{"formula": "amorphous In-Ga oxide (In:Ga = 1:2)", "case": "In atom (bonded to 5 O; 3.60 Å from the defect) at an O vacancy holding one H (charge +1; as H on metal; the missing O was bonded to 3 Ga; nearest metals Ga at 1.7 Å, Ga at 1.9 Å, Ga at 2.2 Å, In at 3.2 Å and Ga at 3.7 Å)", "xc": "LAK on r2SCAN geometries", "remark": "such values missed their lab check, which had only other elements; a learned potential made the glass; includes a lasting rearrangement of the glass", "C_Q (e²qQ/h) of ¹¹⁵In [MHz]": 302}
{"formula": "antipolar o-HfO₂ (Pbca) doped with 6.25 cat.% Sc and with H on 3.12% of the anion sites", "case": "zero pressure, one Hf₃₀Sc₂O₆₂H₂ SQS", "xc": "r2SCAN+rVV10", "remark": "not checked against measurements", "shortest lattice parameter of the pseudocubic cell [angstrom]": 4.989, "pseudocubic lattice parameter b_pc, with a_pc ≤ b_pc ≤ c_pc [angstrom]": 5.052, "length of the longest pseudocubic cell edge [angstrom]": 5.211}
{"formula": "perovskite-phase BaTiO₃ with Pb occupying 4 of the Ba sites in 8 formula units", "case": "one SQS supercell, lattice and ions fully relaxed", "xc": "HSE06 on r2SCAN+rVV10 geometries", "remark": "not checked against measurements", "E − 0.5 E(perovskite BaTiO₃) − 0.5 E(perovskite PbTiO₃) [meV per formula unit]": 22.4}
{"formula": "monoclinic HfO₂(010) sandwiched between Mo(110) electrodes with 5.6 additional O atoms/nm²", "case": "added Si atom (bonded to 8 Mo at 2.47 to 3.05 Å; 0.4 Å into the electrode from the electrode's outer plane) at Si on Mo's site (0.4 Å into the electrode from the electrode's outer plane) in a stack", "xc": "PBEsol ΔSCF on r2SCAN geometries", "remark": "atoms' shifts narrowly missed their lab check; one small model of the interface; includes a wider rearrangement of the stack", "Si 2p BE (vs. E_F, calibrated to one measured line) [eV]": 99.40}
{"formula": "ZrSi₂", "sg": "Cmcm", "case": "C49 phase (c < a < b setting), uniaxial tension along [001], lateral stresses relaxed", "xc": "r2SCAN", "remark": "past the first instability in r2SCAN", "minimum eigenvalue of the acoustic tensor at 10% tensile strain [GPa]": 45.7, "minimum eigenvalue of the acoustic tensor at 15% tensile strain [GPa]": 27.6, "minimum eigenvalue of the acoustic tensor at 22.5% tensile strain [GPa]": -84.0}
{"formula": "non-crystalline In–Ga–Zn oxide with [In]:[Ga]:[Zn] = 1:4:1", "case": "O atom (neighbours Ga at 1.85 Å (which has 4 O), Zn at 2.01 Å (4 O), Zn at 2.07 Å (5 O); 3.06 Å from the defect) at an O vacancy holding one H (charge 0; as H on metal; the missing O was bonded to 1 In, 1 Ga and 1 Zn; nearest metals Zn at 2.3 Å, Ga at 2.4 Å, In at 2.6 Å, Ga at 2.9 Å and Zn at 3.1 Å)", "xc": "HSE06 on r2SCAN geometries", "remark": "not checked against measurements; a learned potential made the glass; this form is never the stable one in HSE06", "isotropic hyperfine interaction constant of the ¹⁷O nucleus [MHz]": -99.0, "smallest-magnitude ¹⁷O A-tensor principal component [MHz]": -80.0, "intermediate-magnitude principal component of the oxygen-17 hyperfine interaction [MHz]": -80.0, "¹⁷O hyperfine tensor eigenvalue of greatest magnitude [MHz]": -137}
{"formula": "Er-substituted Pbca Hf₀.₅Zr₀.₅O₂ (antipolar orthorhombic), Er/(all cations) = 6.25%, compensating O vacancy site fraction = 1.56%", "case": "epitaxially strained to the (001) plane of the polar phase at -2% biaxial strain, in its own lowest-energy orientation, single Hf₁₅Zr₁₅Er₂O₆₃ SQS", "xc": "r2SCAN+rVV10", "Er effective coordination number": 6.4, "average bond length of Er [angstrom]": 2.247, "Hf effective coordination number": 6.8, "average bond length of Hf [angstrom]": 2.132, "Zr effective coordination number": 6.7, "average bond length of Zr [angstrom]": 2.145}
{"formula": "corundum (Al₂O₃)", "case": "defect pair of Zn substituting for Al and Zn substituting for Al (ZnAl–ZnAl), lowest-energy configuration for each charge state", "xc": "HSE06", "remark": "the spin is unsure; the supercell may bias an open shell's anisotropy; not checked against measurements", "slope of defect formation energy vs. (001) biaxial tensile strain, charge state +1, Fermi level at VBM [meV/%]": -155, "minimum ∂E_form/∂ε over orientations, uniaxial tension along [100] with lateral relaxation, charge state +1, Fermi level at E_v [meV/%]": -71, "maximum strain derivative of the defect formation energy over orientations, uniaxial tension along [100], charge state +1, Fermi level at the VBM [meV/%]": -44}